Simulation summary

According to GFN1-xTB (tight binding), IrCo$_{3}$Si$_{4}$ (space group No. 146) has a volume of 12.4 Å³/atom.
According to EAM (force field), Co3Pd2 (space group C2/m) has a bulk modulus of 186 GPa.
At the HSE level, a nanosheet of GeBi$_{2}$Te$_{4}$ (+2% uniaxial strain along a shortest lattice vector) shows a computed smallest direct gap of 1.396 eV.
According to GGA-PBE, AlInO$_{3}$ (space group No. 8) (-1.5% uniaxial strain along [001]) has an energy relative to the unstrained cell of 1.269 meV/atom and a uniaxial stress, positive in tension of -2.266 GPa.
At the GGA-PBEsol level, MnPtNi2 (space group C2/m) shows a magnetic moment of 1.27 μB/atom.
According to r²SCAN, AlBP2 (space group P3m1) (+2% biaxial strain in the (0001) plane, other dimensions held) has an electron effective mass of 0.41 m_e.
At the LDA level, ordered Sn$_{0.25}$Si$_{0.75}$C (space group No. 215) (+1.6% uniaxial strain along [111]) shows a lowest optical phonon at the zone centre (negative if imaginary) of 221.2 cm⁻¹, a mean electronic relative permittivity of 7.886 and a long-wavelength refractive index (mean over directions) of 2.808.
According to AM05, MgPbS$_{2}$ (space group No. 166) has an electron effective mass of 0.30 m_e.